crystal; symmetry; case; method; remark; result
a-HfO2/a-InGa3Zn2O8 stack; -; "added F atom (bonded to 3 Hf at 2.20 to 2.31 Å; 2.1 Å into the amorphous HfO2 from the interface) at an O vacancy with added 2 F (charge 0; 1.4 Å into the amorphous HfO2 from the interface) in a stack"; HSE06 ΔSCF; "atoms' shifts narrowly missed their lab check; one small model of the interface; includes a wider rearrangement of the stack"; core-level F 1s binding energy (on a scale that puts the mean O 1s line of the amorphous HfO2 at 531 eV, calibrated to one measured line of each element) 686.44 eV
prereaction complex for gas-phase formation of W(CH3S)Br4 and HBr from WBr5 and CH3SH by protonolysis; -; doublet state; ωB97X-D3(BJ); -; "d(W–Br) for the bond broken by the reaction 2.46 Å; Mayer bond order of the reaction's scissile W–Br bond 1.05; d(H–S) for the bond broken by the reaction 1.34 Å; Mayer bond order of the reaction's scissile H–S bond 0.94; W-S internuclear distance for the bond formed in going from reactants to products 2.63 Å; MBO of the W–S bond that forms in the reaction 0.56"
the second transition state in the aqueous cleavage of the Si-Ge bond of SiH2(GeH3)-GeH3 (a cluster model of SiGe) by OH⁻; -; "6 further explicit waters, etchant at 1 mol/L, associative path; at this point: Si-Ge breaks"; B3LYP-D4/C-PCM; -; "Si(central)–Ge(leaving) bond length 2.535 Å; absolute value of the imaginary frequency 65 cm⁻¹"
wurtzite AlN; -; Ti_{Al}-O_{N} pair, charge +1, spin 1/2, about Cs symmetry, nucleus: Ti with 3 N at 1.94 to 2.07 Å and 1 O at 2.10 Å, part of the defect and with the most spin; r2SCAN on HSE06 geometries; "transition-metal guests' couplings missed their lab check; much of the isotropic part may be the PAW potential's error; the orbital term is left out, and may be large; in a test radical the isotropic part was over 25% off the all-electron value"; A_iso(⁴⁷Ti) 26.1 MHz
hydroxylated (0001) surface of α-Al2O3 at a bridging OH coverage of 15.3 nm⁻²; -; "band of the rock of SiH2 bonded to Cl and O (mixed with the antisymmetric Al-O stretch of O bonded to two Al and Si; one mode per cell) at the reacting site after the step O-H* + SiH2Cl2 → O-SiH2Cl* + HCl, supercell cross-section 1.4 nm²"; r2SCAN+rVV10; the product may have lower forms; relative contribution of the named vibration to the band 39 %
low-cristobalite SiO2(101) (single-silanol coverage: 4.9 nm⁻²); -; gain peak (mostly the Mo-H stretch of MoH bonded to two N and O) in the infrared difference spectrum (after less before, reacting groups only, field normal to the surface, 20 cm-1 line width) of the step O-Mo(NMe2)3* → O-MoH(NMe2)2* + MeN=CH2 (earlier: Mo(NMe2)4 binds at O-H and loses NMe2 as HNMe2), supercell cross-section 1.6 nm²; r2SCAN+rVV10; "not checked against measurements; the product may have lower forms"; IR intensity gain per cell, expressed as a single line of equal peak height 33 km/mol
HCHO* → HCO* + H* on Mo(110) precovered with 1.7 C6H6/nm²; -; cell cross-section 1.75 nm^2; RPBE//rev-vdW-DF2; the clean surface's cell may differ in width; TS energy shift, covered minus clean surface, gas-referenced 0.12 eV
reaction Cu(Me-amd)* → Cu(CH3NC(CH3)NCH2)* + H* on Al-terminated θ-CuAl2(001) precovered with 2.2 Me-amd per nm²; -; 1.83 nm² cell, Me-amd: N,N'-dimethylacetamidinate; rev-vdW-DF2; "this method missed its lab check on clean surfaces' barriers; the surface itself rearranges; it may split as it lands; the layer has a lower arrangement that the search missed; the layer rearranges into a higher form than its reference, and a lower one may exist"; activation energy from the adsorbed reactant 1.95 eV
Al3Os2; I4/mmm, #139; suspended (101)-oriented film, 0.36 nm in thickness,, 6 atomic layers, symmetric Al termination, as-cut d_12 = 0.59 Å to the subsurface Al layer, T = 300 K, I ∥ [010], atomic-sphere projection; r2SCAN; -; "layer-resolved ballistic conductance fraction (layer 1 from the top, Al plane) 3.1 %; layer-resolved ballistic conductance fraction (layer 2 from the top, Al plane) 3.8 %; layer-resolved ballistic conductance fraction (layer 3 from the top, Os plane) 43.2 %"
wz-GaN:Zn,Ge with 25% Zn and 25% Ge as percentages of all cation sites; -; zero pressure, one Ga24Zn12Ge12N48 SQS; HSE06; not checked against measurements; kt² 1.2 %
metathesis reaction ScBr3 + SiCl4 → ScBr2Cl + SiBrCl3 in the gas phase; -; -; transition-state theory with Eckart tunneling on CCSD(T)//ωB97X-D3(BJ); "not checked against measurements; its basis overbinds saddles with such heavy atoms, so the barrier is probably too low"; "log₁₀[k_∞(100 °C)/(cm³ molec⁻¹ s⁻¹)] -21.1; log₁₀[k_∞(200 °C)/(cm³ molec⁻¹ s⁻¹)] -19.8; log₁₀[k_∞(300 °C)/(cm³ molec⁻¹ s⁻¹)] -18.9; log₁₀[k_∞(400 °C)/(cm³ molec⁻¹ s⁻¹)] -18.2"
AlOF (amorphous); -; ligand transfer F* + HCOOH → HCOO* + HF, which hands HCOO to a top Al atom (originally bonded to 4 F and 2 O), 1.39 nm^2 surface supercell; transition-state theory on ωB97M-V//r2SCAN+rVV10; "r2SCAN+rVV10 missed its lab check on barriers; a higher saddle may lie on the way; one site of one small amorphous model; other bonds change too; the barrier may be largely the molecule's release from another site; the products lie above the transition state; the starting site has a lower form"; "log10 k_ads→TS (s⁻¹) at 150 °C, adsorbed state as reactant -13.3; log10 k_ads→TS (s⁻¹) at 250 °C, adsorbed state as reactant -8.3; log10 k_ads→TS (s⁻¹) at 350 °C, adsorbed state as reactant -4.9"
Rh; Fm-3m, #225; isolated [110] nanowire with a diameter of 1.67 nm, made, 43-atom repeat unit; PBEsol on rescaled r2SCAN geometries; not checked against measurements; "E − E_bulk per atom at 0 K 0.552 eV per atom; excess energy normalized by the nominal surface area at 0 K 2.73 J/m2"
the reaction TaI5* + Al* → TaI4* + AlI* on Al-terminated Al3Ta(110) precovered with 17.2 Al per nm²; -; 1.4 nm² cell; harmonic transition-state theory on rev-vdW-DF2; "this method missed its lab check on clean surfaces' barriers; the surface itself rearranges; close to its periodic image, so may depend on the cell's size; the barrier may be too low, as DFT didn't follow the whole path; a lower minimum lies just before the saddle; DFT didn't follow the whole path; may be too fast, as any rise to the separated fragments isn't counted"; "log10 k_fwd (s⁻¹ per site, unit coverages) at 200 °C 10.2; log10 k_fwd (s⁻¹ per site, unit coverages) at 300 °C 10.7; log10 k_fwd (s⁻¹ per site, unit coverages) at 400 °C 11.0"
first transition state (TS1) in the aqueous reaction of H2O with Si(OSiH3)(OH)2-OSiH3 (SiO2 model cluster, Si-O bond cleavage); -; "6 further explicit waters, in pure water, associative path; at this point: Si-O forms and H transfer"; B3LYP-D4/C-PCM; -; "Si(central)–O(leaving) bond length 1.741 Å; absolute value of the imaginary frequency 520 cm⁻¹; forming Si–O bond distance 1.871 Å; bond angle between the attacking and departing groups 177 °"
F_i defect in amorphous In-Ga-Zn oxide, cation ratio In:Ga:Zn = 1:2:1; -; site where it relaxes to a fluoride ion in the -1 charge state, d(F–Ga) = 2.03 Å, d(F–In) = 2.32, 2.58 Å, E_F = E_C, μ_F = ½E(F2); DD-PBE0; "a learned potential made the glass; not checked against measurements; one site in one model"; E_f (q = -1) -3.73 eV
hydroxylated monoclinic HfO2(-111), with 2.3 terminal OH and 2.3 bridging OH per nm²; -; band of the O-H stretch of hydrogen-bonded OH bonded to two Hf (2 modes per cell) at the reacting site before the step O-H* + Si(nPr)Cl3 → O-Si(nPr)Cl2* + HCl, 1.3 nm² cell; PBEsol; not checked against measurements; IR intensity per cell with the field normal to the surface 93 km/mol
initially bare TiO2-terminated tetragonal SrTiO3(001) surface with 2 Cl in place of each of 7.4 O per nm²; -; 1.21 nm^2 surface supercell; r2SCAN+rVV10; a rebuilt layer, which a real surface needn't reach; "mean Bader charge of added Cl bonded to 1 Sr and 1 Ti -0.65 e; mean Cl–Sr distance for added Cl bonded to 1 Sr and 1 Ti 3.004 Å; mean Ti–Cl bond length for added Cl bonded to 1 Sr and 1 Ti 2.316 Å"
amorphous gallium zinc oxide with an atomic Ga:Zn ratio of 5:1; -; "O atom (bonded to 3 Ga and 1 Zn; to 2 Ga and 1 Zn without the defect; 2.72 Å from the defect) at interstitial H (charge -1; as a hydroxyl; nearest metals Ga at 2.4 Å, Ga at 2.5 Å, Ga at 2.5 Å, Ga at 2.6 Å and Zn at 2.6 Å)"; r2SCAN; "not checked against measurements; a learned potential made the glass; metals trap two of the electrons; includes a lasting rearrangement of the glass; without the cell's charged background, about 0.2 eV higher per unit of positive charge; with the core hole its sign may differ"; "initial-state contribution to the O 1s binding energy shift from the average over O atoms in the defect-free film 0.33 eV; initial-state O 1s core-level shift (CLS) from the same atom's binding energy in the pristine structure 0.78 eV"
(100)-oriented Si slab with a 2×1 reconstruction and every dimer atom singly terminated by Br; -; one impact of a neutral 25 eV Kr atom, perpendicular incidence, path 0.93 Å from Br lying 2.1 Å above the top and 0.70 Å from Si lying at the top itself, slab temperature 0 K, depths referenced to the highest host atom, positive downward; r2SCAN molecular dynamics; one trajectory, not a mean; PE gain (t = 667.9 fs) 8.83 eV
amorphous Al2O3 film on a β-Ga2O3(-201) substrate; -; "O atom (bonded to 2 Al at 1.76 to 1.86 Å and 1 Ga at 2.12 Å; 2.5 Å from the defect's centre; 1.2 Å into the amorphous Al2O3 from the interface) at interstitial H (charge -1; 1.1 Å into the amorphous Al2O3 from the interface) in a stack"; HSE06 ΔSCF; "atoms' shifts narrowly missed their lab check; one small model of the interface; the glass has partly ordered"; O 1s core-level shift relative to the same atom in the defect-free structure -0.95 eV
Si0.5Ge0.5(100)-(2×1) with the dangling bond of every dimer atom saturated by one Cl; -; F atom (bonded to Ge of the surface) of reacted NF3 (split into FN (on Ge and Si), F (on Si) and F (on Ge)), coverage = 0.82/nm2; HSE06 ΔSCF on r2SCAN+rVV10 geometries; "one random arrangement of the alloy; other products may be lower"; binding energy E_b of the fluorine 1s level with respect to the vacuum level of the surface without adsorbates (calibrated to one measured line) 689.94 eV
Pb-doped BaTiO3 perovskite (4 Pb replacing Ba per 8 f.u.); -; one stress-free SQS supercell, P42mc symmetry, a_pc ≤ b_pc ≤ c_pc; LDA; the same calculation in PBEsol on the r2SCAN+rVV10 structure missed its lab check; "aa component of the electronic dielectric tensor 7.03; ε_∞ (E ∥ b) 7.03; ε_∞ (E ∥ c) 6.49"
interphase-boundary diffusion of Si along coincidence-matched Cu(111)/β-Si3N4(0001); -; periodic interface cell with 9:1 surface cells, 0° between the lattices, Si3N4 strain -0.3% × -0.3%; RPBE; "the same calculation in r2SCAN missed its lab check; an idealized interface"; segregation energy from the energetically most favorable site in bulk copper (negative if exothermic) -0.33 eV